First-principles data

We ran r2SCAN meta-GGA on the ScZr2Co(100) surface [Pnma, no. 62] (t_film = 15.4 Å) and found that its workfunction is 3.5 eV.
When Ti4AgC3 [P63/mmc, no. 194] is calculated with HSE06 hybrid DFT, the stiffness matrix element C33 is 303.3 GPa, the stiffness matrix element C44 is 48.97 GPa and the Hill-averaged Poisson ratio is 0.268.